An O atom (bonded to 1 In and 2 Ga at 1.86 to 2.09 Å) in a-In–Ga–Zn–O with cation ratio In:Ga:Zn = 5:1:3 (defect-free, quenched sample 4) was studied in LAK on r²SCAN geometries (remark: such values missed their lab check; a learned potential made the glass), where its quadrupole coupling C_Q of ¹⁷O equals 6.15 MHz. Within HSE06//r²SCAN+rVV10, the reaction 1/2 Cl2(g) → Cl(surface) on Si(111), with one Cl on each top Si atom, after adsorbing 6.9 Cl per nm² (1.15 nm² cell) (remark: r2SCAN+rVV10 missed its lab check on metals; a rebuilt layer, which a real surface needn't reach) is found to have a mean reaction energy (from zero up to this coverage) of -1.07 eV and a mean reaction energy (from 5.2 per nm² up to this coverage) of -1.58 eV. Within r²SCAN + T-matrix and Boltzmann transport, Ge on C's site in 4H-SiC (P63mc) (4H polytype, hexagonal (h) C site, neutral, 1e20 defects/cm³, averaged over directions) (remark: this method missed its lab check) is found to have a reduction of the lattice thermal conductivity at 300 K of 57 % and an added thermal resistivity at 300 K of 3.1 m K/kW. Within transition-state theory on HSE06-D3(BJ)//r²SCAN+rVV10, HfCl4 adsorbed on a full inhibitor layer of butylphosphonic acid (bound by BuPO3H2 + OH* → PC4H10O3* + H2O; 3.4 per nm²) on amorphous MoO3 with 4.1 × 10¹⁴ OH/cm² (model of Mo native oxide) (1.46 nm² cell, gas at 10 Pa) (remark: not checked against measurements; a structure isn't fully relaxed; one patch of a glass that a learned potential made; with estimated vibrations) is found to have a log10 of the equilibrium fractional coverage by the intact molecule, ignoring reactions (250 °C) of -1.3. Germanium vacancies in rutile germanium dioxide (P4_2/mnm, tetragonal) (charge -4) was studied in HSE (remark: a lower structure may have been missed; this charge state may not be the stable one), where its distance from the vacant site to O (the 6 nearest O) equals 2.00 Å. Within PBEsol at r²SCAN's lattice, a H–Sn defect pair (H(i)–Sn(Ga)) in beta-gallium oxide (charge 0, at a 6-fold site of Ga, Cs symmetry) is found to have a mean distance from H to 2 Ga neighbours (for the defect's H) of 1.715 Å. Within r²SCAN + T-matrix and Boltzmann transport, an As dopant on a Mg site (As(Mg)) in cubic MgO (magnesium oxide) (Fm-3m, cubic) (charge +1, no free-carrier scattering, 1e20 defects/cm³) (remark: this method missed its lab check on dopants that give free carriers) is found to have a lattice thermal conductivity at 300 K (with only the defect's mass change) of 45.2 W/(m K). A Si atom (bonded to 3 O at 1.63 to 1.65 Å and 1 Si at 2.41 Å; 1.5 Å from the defect's centre; 1.3 Å into the amorphous SiO2 from the interface) at an O vacancy (charge 0; 2.7 Å into the amorphous SiO2 from the interface) in a stack of SiO2 on Si0.75Ge0.25(001) strained to Si was studied in HSE (remark: one small model of the interface; the alloy is an ordered stand-in), where its intrinsic-atomic-orbital (IAO) charge of Si (ground state) equals 1.37 e. Within ωB97M-V//r²SCAN+rVV10 with a CCSD(T) cluster correction, the etch step (*O)3Si(OH) + HCl(g) → (*O)2SiCl(OH) + *OH (HCl breaking the Si-O back bond) on OH-covered SiO2 (101) surface (α-cristobalite model) with 4.9 (Si-O)3Si-OH groups per nm² (1.63 nm² cell) (remark: not checked against measurements) is found to have an adsorption energy before reaction (negative if bound) of -0.31 eV and a reaction energy (from the separated reactants to the product) of 0.96 eV. Within r²SCAN, the asymmetric 19° (5 2 -7 -16)/(1 5 -6 -17) grain boundary in hcp Ru (remark: not checked against measurements) is found to have a grain boundary energy of 2.19 J/m². The reaction [C5H7O2]* + HfCl4 → Cl* + [C5H7O2]HfCl3* at a full inhibitor layer of acetylacetone (enol) (bound by Hacac → C5H7O2* + ½ H2; 2.7 per nm²) on bare W(110) (1.48 nm² cell) was studied in optB88-vdW//r²SCAN+rVV10 (remark: not checked against measurements; a higher saddle may lie on the way; an unconfirmed saddle), where its transition-state energy (relative to the separated reactants) equals 0.53 eV and its activation barrier (from the adsorbed state) equals 1.01 eV. TiCpCl3 adsorbed on N/Ti-terminated TiN(100) was studied in RPBE//rev-vdW-DF2 (remark: the same calculation in rev-vdW-DF2 missed its lab check), where its adsorption energy (negative if bound) equals -0.79 eV and its formation energy (against Ti(s), CH4(g), HCl(g) and H2(g)) equals 1.30 eV.